Computed values

With r2SCAN, we obtain for a Ga atom (neighbours O at 1.83, 1.85, 1.86 and 1.88 Å; nearest metal Ga at 2.94 Å; 3.86 Å from the defect) at an O vacancy holding two H (charge +1; as one H on metal and a hydroxyl; the missing O was bonded to 3 Ga; nearest metals Ga at 1.9 Å, Ga at 1.9 Å, Ga at 2.5 Å, Ga at 3.3 Å and Ga at 3.5 Å) in Ga$_{2}$O$_{3}$ (amorphous) (remark: not checked against measurements; a learned potential made the glass; this method's Ga and In couplings were 30 to 70% too small in two measured radicals; the isotropic part lacks core polarization; this form is never the stable one in HSE06) an A$_{iso}$(⁶⁹Ga) of 113 MHz, a ⁶⁹Ga principal HFCC (smallest in magnitude) of 109 MHz, a ⁶⁹Ga hyperfine tensor eigenvalue of second-largest magnitude of 110 MHz and a gallium-69 principal hyperfine parameter A of largest magnitude of 120 MHz.
With r2SCAN, we obtain for a Ga atom (neighbours O at 1.81, 1.83, 1.85 and 1.92 Å; nearest metal Zn at 2.78 Å; 3.01 Å from the defect) at interstitial H (charge 0; as H on metal; nearest metals Zn at 1.7 Å, Zn at 2.0 Å, Ga at 3.0 Å, Ga at 3.1 Å and Ga at 3.1 Å) in amorphous oxide of Ga and Zn in the atomic ratio 1:1 (remark: a learned potential made the glass; this method's Ga and In couplings were 30 to 70% too small in two measured radicals; the isotropic part lacks core polarization; this form is never the stable one in HSE06) an A$_{iso}$(⁶⁹Ga) of -26.5 MHz, a ⁶⁹Ga principal HFCC (smallest in magnitude) of -24.5 MHz, a ⁶⁹Ga hyperfine tensor eigenvalue of second-largest magnitude of -26.6 MHz and a gallium-69 principal hyperfine parameter A of largest magnitude of -28.3 MHz.
With LAK on r2SCAN geometries, we obtain for a Ga atom (neighbours O at 1.86, 1.87, 1.88 and 1.92 Å; nearest metal Ga at 3.01 Å; 2.22 Å from the defect) at an O vacancy (charge +1; the missing O was bonded to 1 In and 3 Ga; nearest metals Ga at 1.9 Å, Ga at 2.2 Å, Ga at 2.3 Å, In at 2.5 Å and Ga at 3.4 Å) in amorphous oxide of In and Ga in the atomic ratio 1:5 (remark: not checked against measurements; a learned potential made the glass; the isotropic part lacks core polarization; this form is never the stable one in HSE06) an A$_{iso}$(⁶⁹Ga) of 164 MHz, a ⁶⁹Ga principal HFCC (smallest in magnitude) of 155 MHz, a ⁶⁹Ga hyperfine tensor eigenvalue of second-largest magnitude of 156 MHz and a gallium-69 principal hyperfine parameter A of largest magnitude of 182 MHz.
Calculations on a Ga atom (neighbours O at 1.79, 1.79 and 1.83 Å; nearest metal Ga at 2.73 Å; 1.98 Å from the defect) at an O vacancy holding one H (charge 0; as H on metal; the missing O was bonded to 2 Ga and 1 Zn; nearest metals Ga at 1.8 Å, Ga at 2.0 Å, Zn at 2.4 Å, Ga at 3.1 Å and Ga at 3.1 Å) in amorphous oxide of Ga and Zn in the atomic ratio 5:1 with HSE06 on r2SCAN geometries (remark: not checked against measurements; a learned potential made the glass; this method's Ga and In couplings were 30 to 70% too small in two measured radicals; the isotropic part lacks core polarization; this form is never the stable one in HSE06) yield an A$_{iso}$(⁶⁹Ga) of 524 MHz, a ⁶⁹Ga principal HFCC (smallest in magnitude) of 463 MHz, a ⁶⁹Ga hyperfine tensor eigenvalue of second-largest magnitude of 466 MHz and a gallium-69 principal hyperfine parameter A of largest magnitude of 643 MHz.
Calculations on a Ga atom (neighbours O at 1.80, 1.81 and 1.91 Å; nearest metal Ga at 2.97 Å; 1.84 Å from the defect) with the most spin in its sphere at an O vacancy (charge +1; the missing O was bonded to 1 In and 2 Ga; nearest metals In at 1.7 Å, Ga at 1.8 Å, Ga at 2.3 Å, Ga at 3.2 Å and Ga at 3.6 Å) in reduced-density amorphous InGaZnO$_{4}$ (ρ = 4.75 g cm⁻³) with LAK on r2SCAN geometries (remark: not checked against measurements; a learned potential made the glass; the isotropic part lacks core polarization; this form is never the stable one in HSE06) yield an A$_{iso}$(⁶⁹Ga) of 1201 MHz, a ⁶⁹Ga principal HFCC (smallest in magnitude) of 1142 MHz, a ⁶⁹Ga hyperfine tensor eigenvalue of second-largest magnitude of 1144 MHz and a gallium-69 principal hyperfine parameter A of largest magnitude of 1316 MHz.
With HSE06 on r2SCAN geometries, we obtain for a Ga atom (neighbours O at 1.78, 1.87 and 1.89 Å; nearest metal Ga at 2.77 Å; 1.82 Å from the defect) with the most spin in its sphere at an O vacancy (charge +1; the missing O was bonded to 2 Ga and 2 Zn; nearest metals Ga at 1.8 Å, Ga at 2.0 Å, Zn at 2.5 Å, Zn at 2.5 Å and Zn at 2.8 Å) in amorphous oxide of Ga and Zn in the atomic ratio 2:1 (remark: not checked against measurements; a learned potential made the glass; this method's Ga and In couplings were 30 to 70% too small in two measured radicals; the isotropic part lacks core polarization; this form is never the stable one in HSE06) an A$_{iso}$(⁶⁹Ga) of 1141 MHz, a ⁶⁹Ga principal HFCC (smallest in magnitude) of 1090 MHz, a ⁶⁹Ga hyperfine tensor eigenvalue of second-largest magnitude of 1091 MHz and a gallium-69 principal hyperfine parameter A of largest magnitude of 1240 MHz.